Calculated properties

We ran PBE0-D3(BJ) on gaseous BMe2(NSi2H6) (NSi2H6: disilylamido) and found that its distance from the central B to the ligand C atom is 1.577 Å, its distance from the central B to the ligand N atom is 1.434 Å, its IAO net atomic charge on the central boron atom is 0.37 e and its atoms-in-molecules (AIM) charge of the central B atom is 2.08 e.
We ran transition-state theory on optB88-vdW//r²SCAN+rVV10 (no better than guessing on published processes) on the initial uptake of HfCl4 after the inhibitor 3-hexyne (100 Pa; a layer with a one-molecule gap in each cell wherever it stays) on TiN(100) (bare) versus OH-terminated a-SiO2 at 4.1 per nm² (precursor at 10 Pa) (remark: r2SCAN+rVV10 missed its lab check on sticking probabilities; first steps on ideal surfaces, not a film's selectivity; one patch of a glass that a learned potential made; the slab has a lower form; this approach missed its lab check on selectivity; uptake on TiN(100) may be too high) and found that its log10(rate on TiN(100) / rate on SiO2) at 150 °C is 0.0.
We ran PBE0-D3(BJ)/SMD//B3LYP-D4 on the aqueous cleavage of the Sn-O bond of Sn(CH3)(OH)2-OSn(OH)2CH3 (a cluster model of a tin-oxo resist) by HF2⁻ (3 further explicit waters, etchant at 1 mol/L, a path on which the metal first binds the new group) (remark: this method missed its lab check; in ωB97M-V/SMD it lies below a neighboring minimum, so is no barrier from that side; includes the metal's uptake of water; the metal may hold too few waters; forms with a further bridge, which can be much lower, were left out) and found that its first transition-state free energy with respect to infinitely separated reactants (tin–fluorine bond formation and hydrogen transfer, 25 °C) is 11.5 kJ mol⁻¹.
When B in place of one Ni atom in the top plane of the ferromagnetic Ni(100) surface is calculated with r²SCAN+rVV10 on rescaled rev-vdW-DF2 geometries (remark: the same calculation in rev-vdW-DF2 missed its lab check on pure metals), the formation energy of substitutional B on the Ni site relative to BH3(g) − 3/2 H2(g) and ferromagnetic Ni(s) is -1.23 eV and the energy change on moving the impurity to this site from an equivalent site 5.2 Å below the surface is -0.95 eV.
When an isolated Pd⁰–Ba⁰ atom pair (lowest electronic state found, the interaction energy over the bare nuclei's repulsion) is calculated with scalar-relativistic r²SCAN (remark: not checked against measurements), the interatomic screening function at 0.35 Å separation is 0.0881, the interatomic screening function at 0.4 Å separation is 0.0700, the interatomic screening function at 0.45 Å separation is 0.0569, the interatomic screening function at 0.5 Å separation is 0.0467, the interatomic screening function at 0.6 Å separation is 0.0314 and the interatomic screening function at 0.7 Å separation is 0.0213.
We ran r²SCAN on r²SCAN+rVV10 geometries on the reaction Si-C + H2 → Si-H + H-C of one molecule with one Si-C bond in hydrogenated a-SiC containing 42 atom % H (Si40C44H60 supercell) (at one 1.89 Å bond picked as typical, with the attacked Si bonded to 4 C, and the leaving C to 2 H and 2 Si at angles of 105°, 107° and 115° to the bond) (remark: barely checked against measurements; the glass is a bond-switching model; probably about 0.2 eV too low, to judge by coupled cluster on molecules; the highest of 2 saddles) and found that its barrier height ΔE‡ relative to the infinitely separated molecule and glass is 3.09 eV and its E_TS − E(lowest state of the molecule beside the bond) is 3.02 eV.
When O solute atom at the [001] symmetric tilt Σ5 (310) grain boundary in face-centred cubic Ir (one solute atom per 0.94 nm²) is calculated with DFT (r2SCAN) (remark: this method missed its lab check), the E_seg at the most favorable segregation site, relative to a substitutional site in bulk Ir (negative if bound) is -1.35 eV.
When the bound Cl–vacancy pair, with the vacancy on the Os site, in AlOs in Pm-3m (Cl next to 8 Al and 5 Os, including the vacancy's formation, Cl taken from HCl with release of H2, removed Os referred to the pure element) is calculated with PBEsol on rescaled r²SCAN geometries (remark: not checked against measurements), the solution energy E_sol excluding zero-point energy is 3.60 eV and the energy of solution corrected for zero-point vibrations using r2SCAN frequencies is 3.58 eV.
When the gas-phase dissociative electron attachment e⁻ + SeH(OiPr) → SeH + OiPr⁻ is calculated with CCSD(T)//ωB97X-D3(BJ) (remark: not checked against measurements), the 0 K thermochemical threshold energy is 0.45 eV.
We ran r²SCAN-D4//ωB97X-D3(BJ) on the gas-phase dissociative electron attachment e⁻ + BH2I → BHI + H⁻ (remark: not checked against measurements) and found that its 0 K thermochemical threshold energy is 3.51 eV.
We ran TASK on RuSb in Pnma (remark: not checked against measurements) and found that its Sharvin conductance per unit area through the (001) plane is 0.558 ×10¹⁵ S/m², its Sharvin conductance per unit area through the (100) plane is 0.531 ×10¹⁵ S/m², its Sharvin conductance per unit area through the (010) plane is 0.698 ×10¹⁵ S/m², its Sharvin conductance per unit area through the (110) plane is 0.682 ×10¹⁵ S/m², its Sharvin conductance per unit area through the (101) plane is 0.513 ×10¹⁵ S/m² and its Sharvin conductance per unit area through the (011) plane is 0.705 ×10¹⁵ S/m².
We ran ωB97M-V/SMD//B3LYP-D4 with no outer waters on the [Fe(C2H8N2)2(H2O)2]³⁺ complex in water (octahedral, doublet, ligand bound by 4 amine N; ligand, in any protonation state: ethylenediamine) and found that its lowest Wiberg bond order from Fe to the ligand's amine N is 0.40, its highest Wiberg bond order from Fe to the ligand's amine N is 0.47, its minimum iron–water Wiberg bond index is 0.27 and its largest Fe–O(water) Wiberg bond index is 0.30.
When H at an interstitial site in amorphous In-Ga-Zn oxide (In:Ga:Zn = 2:2:1 at. ratio) (168-atom sample no. 8) is calculated with DFT (r2SCAN) (remark: a learned potential made the glass; not checked against measurements), the average energy across every O site relative to the most stable form found, +1 charge state is 0.80 eV and the energy standard deviation across all O sites, charge +1 is 0.38 eV.
When a Zn atom (neighbours O at 1.90, 1.92, 1.95 and 2.12 Å; nearest metal Zn at 2.82 Å; 2.53 Å from the defect) at interstitial H (charge +1; as a hydroxyl; nearest metals Zn at 2.4 Å, Zn at 2.5 Å, In at 2.6 Å, Ga at 2.9 Å and In at 3.0 Å) in InGaZnO4 quenched into the amorphous state at 3 K ps⁻¹ is calculated with r²SCAN ΔSCF (remark: not checked against measurements; a learned potential made the glass; includes a lasting rearrangement of the glass; without the cell's charged background, about 0.2 eV higher per unit of positive charge), the Zn 2p core-level binding energy shift relative to the Zn average in the defect-free film is 0.29 eV.
When wz-ZnO with a cation-site Be concentration of 25% ((0001) film at -1% biaxial strain, one quasi-random Zn36Be12O48 cell, single domain) is calculated with DFT (r2SCAN) (remark: the same calculation in r2SCAN+rVV10 missed its lab check), the d33,f along the film normal is 2.55 pm/V.
When O-vacancy defect near the interface between Si4O5N2 and Si(001) (4.7 Å into the amorphous Si4O5N2 from interface 1, total charge 0, reaction: among the atoms of Si-Si + H2, a step that breaks H-H and forms Si-H and Si-H) is calculated with RPBE (remark: one path at one site in one model; a more direct path may be much lower; may include a change elsewhere in the stack; not checked against measurements), the apparent reaction barrier measured from the isolated neutral site and gaseous H2 is 1.70 eV.
When the reaction C4H12NSi* + H2O → C4H13NOSi + H* at a full inhibitor layer of bis(dimethylamino)dimethylsilane (bound by SiMe2(NMe2)2 + H* → SiC4H12N* + C2H7N; 1.7 per nm²) on amorphous HfO2 surface with an OH density of 6.7 nm⁻² (1.19 nm² cell) is calculated with rev-vdW-DF2//r²SCAN+rVV10 (remark: r2SCAN+rVV10 missed its lab check on layers' densities and losses; one patch of a glass that a learned potential made), the reaction energy from the separated reactants to the adsorbed products is 0.41 eV, the overall energy change of reaction from isolated reactants to isolated products is 0.94 eV and the energy of desorption of the volatile product is 0.53 eV.
When Mo(cyclo[CCHCHCHCH])Cp adsorbed on Si-terminated Mo5Si3(110) is calculated with r²SCAN+rVV10//rev-vdW-DF2 (remark: the same calculation in rev-vdW-DF2 missed its lab check), the formation energy w.r.t. Mo(s) + CH4(g) + H2(g) is 11.01 eV.
We ran HSE06 ΔSCF on r²SCAN+rVV10 geometries on a surface Si atom (bonded to 3 N, and to Cl of the adsorbate; 0.3 Å below the adsorbate-free surface's top heavy atom; Si-N 1.69 to 1.75 Å, Si-adsorbate Cl 2.17 Å) beside intact adsorbed AlCl3 on pristine (0001) facet of β-phase Si3N4 (coverage 0.67 per nm²) (remark: its lab check passed, but had no case like this; the surface is metastable, as it has a lower form; at best metastable, as a reacted form is lower) and found that its binding energy E_b of the silicon 2p3/2 level with respect to the vacuum level of the surface without adsorbates (calibrated to one measured line) is 108.19 eV and its binding energy offset of the silicon 2p3/2 photoemission peak from the substrate's own peak is 1.37 eV.
We ran r²SCAN+rVV10 on P42/nmc-phase HfO2 with 12.5% Y and 6.25% Ce cation substitution, compensated by vacancies on 3.12% of the O sites (stress-free, one quasi-random Hf26Y4Ce2O62 cell) (remark: the tetragonal cell is distorted, and is tetragonal only on average) and found that its Z*(Y), mean is 3.95 e, its Z*(Hf), mean is 5.23 e, its Z*(Ce), mean is 5.24 e and its Z*(O), mean is -2.62 e.
When the B2/Mo(321) adsorption system is calculated with optB88-vdW//rev-vdW-DF2 (remark: the same calculation in rev-vdW-DF2 missed its lab check), the formation energy referenced to gas-phase BH3 and H2 is -2.50 eV.
When a carbon–arsenic defect pair (C_i–As_Si) in diamond cubic Si (charge 0, spin 1/2, about Cs symmetry, nucleus: C with 2 Si at 1.85 to 1.86 Å and 1 As at 1.90 Å, part of the defect and with the most spin) is calculated with r²SCAN on HSE06 geometries (remark: sensitive to the k-mesh), the spin-up minus spin-down electron count in the atom's Voronoi cell is 0.613 electrons.
When the gas-phase abstraction PtCl2(CO)2 + CH3 → PtCl(CO)2 + CH3Cl is calculated with transition-state theory with Eckart tunneling on ωB97M-V//ωB97X-D3(BJ) (remark: not checked against measurements; strong spin-orbit coupling is left out), the log10 of the per-collision reaction probability at 100 °C in the high-pressure limit is -10.1, the log10 of the per-collision reaction probability at 200 °C in the high-pressure limit is -8.6, the log10 of the per-collision reaction probability at 300 °C in the high-pressure limit is -7.6 and the log10 of the per-collision reaction probability at 400 °C in the high-pressure limit is -6.9.
When an orthorhombic (Pca2_1) HfO2(111) ferroelectric capacitor with Mo-terminated MoN(0001) electrodes at zero bias (6 cation planes thick, NiAs-type MoN strained to fit the film, abrupt single-domain model, polarization counted from cubic fluorite) is calculated with TASK on r²SCAN+rVV10 geometries (remark: not checked against measurements; the electrode is strained by up to 5.9%), the out-of-plane electric field E_z inside the film (negative if antiparallel to P) is -0.8 MV/cm.